DFT results

Task: estimate the RPBE result for the (001) surface of Co in Fm-3m (3.5 Å film) (remark: doubtful: it includes the strain energy of another functional's geometry).
Answer: surface energy 3.18 J/m²
As measured, Co (Fm-3m) has a mean surface energy of 2.282 J/m² (high temperature, near melting point).

Task: estimate the LDA result for the (111) facet of vacancy-ordered double perovskite rubidium hexachloropalladate(IV) in Fm-3m, cubic (22.8 Å thick film) (remark: doubtful: it includes the strain energy of another functional's geometry).
Answer: surface energy 0.14 J/m²